DFT results

Calculations on a surface Mo atom (bonded to H and 10 Mo; level with the adsorbate-free surface's top heavy atom; one of 2 alike) beside the adsorbed product of the step AlHMe2 → AlMe2* + H* on bare (110)-oriented molybdenum surface (adsorption density 0.89 nm⁻²) with r2SCAN+rVV10 (remark: the product may have lower forms) yield a molybdenum–hydrogen bond length of 2.02 Å, a minimum bond distance r_min(Mo–Mo) of 2.66 Å and a maximum Mo–Mo bond length of 3.15 Å.